Simulation summary

LC-ωPBE predicts that a germanium dangling bond with three silicon neighbors near the interface between SiO2 and relaxed Si0.75Ge0.25(001) (0.5 Å into the Si0.75Ge0.25 from interface 2, total charge 0, reaction: Ge• + H2 → Ge-H + H) (remark: one path at one site in one model; the same calculation in HSE06 missed its lab check) has a reaction energy from isolated reactants to isolated products of 1.11 eV.
r2SCAN with half a core hole predicts that an O atom (neighbours In at 2.04 Å (which has 5 O), In at 2.12 Å (6 O), In at 2.30 Å (6 O), In at 2.42 Å (6 O)) in a-InZnO (In:Zn = 2:1) (melt-quench model no. 2, without defects, 1 eV smearing, energy calibration from the experimental ZnO peak position) (remark: not checked against measurements; a learned potential made the glass) has a maximum cross-section σ_max of the 1st of 4 O K-edge absorption peaks of 0.88 Mb, a cross section at the 2nd of 4 maxima in the O K-edge NEXAFS of 0.74 Mb, an O K-edge XAS peak height (absolute cross section, 3rd of 4 peaks) of 0.99 Mb and a photoabsorption cross-section σ at O K-edge peak 4 of 4 of 0.36 Mb.
RPBE//rev-vdW-DF2 predicts that dissociation of adsorbed W(cyclo[CCHCHCHCHCH])(C6H6) into W(C6H6)* and cyclo[CCHCHCHCHCH]* on W(110) (remark: an adsorbate's ring lies on the surface, and has nearly left its metal) has an activation energy (E_a) relative to the adsorbed reactant state of 0.49 eV.
HSE06 on r2SCAN geometries predicts that an H atom (neighbours Zn at 1.75 Å (which has 3 O), In at 1.77 Å (4 O), Zn at 1.91 Å (4 O); nearest O at 2.44 and 2.64 Å) at an O vacancy holding one H (charge -1; as H on metal; the missing O was bonded to 1 In, 1 Ga and 2 Zn; nearest metals Zn at 1.3 Å, Ga at 1.9 Å, Zn at 1.9 Å, In at 2.6 Å and Ga at 3.2 Å) in amorphous InGaZnO4 generated with a cooling rate of 3 K/ps (remark: such values missed their lab check, which had only other elements; a learned potential made the glass; it may ionize in a larger cell; metals trap two of the electrons, and in HSE06 such forms are almost never as stable as charge +1) has a C_Q (e²qQ/h) of ²H of 0.055 MHz and a quadrupolar asymmetry parameter η_Q of 0.63.
rev-vdW-DF2 gives the elementary step SiH3N(CH3)2* → SiH2N(CH3)2* + H* on Mo3Si(110) (Si termination) with CO pre-adsorbed at 3.0 per nm² (A = 1.35 nm²) (remark: this method missed its lab check on clean surfaces' barriers) an activation energy (E_a) relative to the adsorbed reactant state of 0.13 eV, a transition-state energy relative to the gas-phase reactant of -2.17 eV and a ΔΔE_TS (covered − clean, each vs. gas phase) of -0.04 eV.
r²SCAN predicts that an oxygen–zirconium divacancy in HfO4Zr (Pc, monoclinic) (1Hf+2Zr-coordinated O site (mean 2.11 Å), net spin polarization 0 μB in the 0 charge state and 1 μB in the -1 charge state) (remark: one charge is never the lowest (negative U); such values missed their lab check) has an effective mode energy in charge state 0, one-dimensional 0/-1 configuration coordinate of 66 meV, a Franck–Condon relaxation energy in charge state -1 after a vertical transition from charge state 0 of 3.60 eV, a Huang–Rhys S of the final charge state -1 after a vertical transition at the geometry of charge state 0 of 110 and an effective mode energy in charge state -1, one-dimensional 0/-1 configuration coordinate of 32 meV.
PBE0-D3(BJ)//ωB97X-D3(BJ) predicts that the gas-phase oxidative addition Pt(CH3)2(cod) + H2S → PtH(CH3)2(cod)(SH) (cod: 1,5-cyclooctadiene) (remark: the same calculation in ωB97M-V missed its lab check on activation energies; part of the path wasn't followed, so the barrier may be higher) has an enthalpic barrier at 298 K from infinitely separated reactants along the singlet reaction path of 83.7 kJ mol⁻¹.
r2SCAN+rVV10 gives Ti(NMe2)4 adsorbed on bare hexagonal La2O3(0001) (coverage 0.83 × 10¹⁴ cm⁻², molecular state) a deformation energy of the surface of 0.35 eV, an E(adsorbate in adsorbed geometry) − E(relaxed free adsorbate) of 1.52 eV, a ΔE_int of the deformed adsorbate and slab of -3.90 eV and an E_c^nl contribution to E_ads of -1.00 eV.
ωB97M-V//r2SCAN+rVV10 predicts that the etch step *Zn + *SH + HBr(g) → *Zn-Br + H2S(g) (HBr turning SH into H2S; once the site has reacted with 1 HBr) on zinc-blende-structure ZnS(110), clean (cell area 1.22 nm²) (remark: not checked against measurements; a higher saddle may lie on the way; a lower path may exist; the barrier may be largely the molecule's release from another site; the saddle may be that of another motion) has an energy barrier from the adsorbed state of 0.73 eV, a relative energy of the transition state, with the separated reactants as zero of 0.28 eV, an E_a,rev (from the adsorbed products) of 1.55 eV and a highest overall barrier between any state and a later state, with the desorption step counted of 0.96 eV.
HSE predicts that a pair made of substitutional carbon on the nitrogen site and a missing aluminum atom in wurtzite AlN (P6_3mc, hexagonal) (spin state with total moment 1 μB for defect charge +3 and 0 μB for defect charge +2) (remark: it has rearranged away from the named sites; the same atoms are lower as another defect; an unsure charge correction; the carrier moves to other atoms on the way, and a lower barrier may exist; such barriers missed their lab check, and real ones can be far lower) has an E_b,p (classical, CC diagram, q = +2 before capture) of 0.00 eV and a Marcus barrier for hole capture in charge state +2 of 0.00 eV.
transition-state theory on r2SCAN+rVV10 gives a Sb adatom on Os(0001) (remark: this method missed its lab check on barriers) a site-to-site jump frequency per path along the easiest direction at 25 °C of 2.3e+08 s⁻¹, a site-to-site jump frequency per path along the easiest direction at 100 °C of 1.4e+09 s⁻¹, a site-to-site jump frequency per path along the easiest direction at 250 °C of 1.1e+10 s⁻¹ and a site-to-site jump frequency per path along the easiest direction at 400 °C of 3.5e+10 s⁻¹.
rev-vdW-DF2//r2SCAN+rVV10 predicts that the etch step *Ga + *AsH + HF(g) + NH3(g) → *Ga-F + *AsH-H + NH3(g) (HF splitting its H-F bond over Ga and AsH, with NH3 as the proton's relay) on GaAs(110) with one OH on each top Ga and one H on each top As (cell area 1.35 nm²) (remark: not checked against measurements; a better way to the gas may need less; other bonds change too; the surface is metastable, as it has a lower form) has a highest overall barrier between any state and a later state, with the desorption step counted of 2.20 eV.